First-principles data

## La2NiGa6 (Fm-3m, #225), (111)-oriented surface, d_slab = 20.4 Å
SevenNet-0 (machine-learned potential) results
surface formation energy: 0.85 J m⁻²

## CoNiSi4 (Pmmn, #59)
WC results
density of states N(E) averaged over approximately EF ± 0.4 eV: 0.200 states/eV per atom

## CdZnS2 (Cm)
r²SCAN results
mean atomic volume: 22.3 Å³ per atom

## Sr3Zn2Sn2 (Immm), (100) surface, 11.4 Å film
r²SCAN results
density of states N(E) averaged over approximately EF ± 0.2 eV: 0.639 states/eV per atom

## Ni2CuBi4 (P2_1/m, #11), substitutional lithium on the copper site (LiCu), 1/4 substitution
optPBE-vdW results
density of states N(E) averaged over approximately EF ± 0.4 eV: 0.408 states/eV per atom

## Sc4C2F (R-3m, #166), neutral carbon monovacancy (VC), 28 atoms/cell
r²SCAN results
density of states N(E) averaged over approximately EF ± 0.4 eV: 0.618 states/eV per atom

## Cu2NiAsS4 (I-42m, #121), (100)-oriented surface, d_slab = 10.4 Å
HISS results
remark: doubtful: it includes the strain energy of another functional's geometry
surface formation energy: 0.25 J m⁻²

## Hf2ZrPd9 (P4/mmm, #123), neutral palladium monovacancy (VPd) (site 2 of 4), 24 atoms/cell
SOGGA results
remark: doubtful: the average over energy may be far from the value at the Fermi level itself, and can even change the other way
density of states N(E) averaged over approximately EF ± 0.4 eV: 0.516 states/eV per atom

## InCrO3 (Pnma), (001) surface, 10.3 Å film
r2SCAN+rVV10 results
remark: not the ground state
electron affinity: 4.23 eV

## Sc2HfNiCu2Al3 (Amm2, #38)
r2SCAN+rVV10 results
density of states N(E) averaged over approximately EF ± 0.2 eV: 0.442 states/eV per atom

## AgCl (R3m)
HSE06 results
calculated lowest direct band-gap energy E_dir: 2.643 eV
measured: AgCl (Fm-3m): smallest direct gap 5.15 eV

## Cs4Sb2O5 (Cm, #8)
r²SCAN results
E_form: -1.68 eV/atom

## tetragonal strontium titanium oxide, substitutional palladium on the titanium site (PdTi), 1/8 substitution
HSE06 results
remark: doubtful: it includes the strain energy of another functional's geometry
substitutional energy: 9.27 eV

## Fe4NiAl5 (P4/mmm, #123), (110)-oriented surface, d_slab = 6.1 Å
r²SCAN results
density of states N(E) averaged over approximately EF ± 0.2 eV: 0.625 states/eV per atom
spin polarisation near the Fermi level: -23.95 %
highest spin magnetic moment among all atomic sites: 2.726 Bohr magnetons

## MgRhZn (I4/mmm, #139), (001)-oriented surface, d_slab = 13.6 Å
PBEsol results
remark: doubtful
density of states N(E) averaged over approximately EF ± 0.2 eV: 0.477 states/eV per atom

## SrAuP (I-4m2, #119), (100)-oriented surface, d_slab = 6.4 Å
PBEsol results
work function φ: 3.46 eV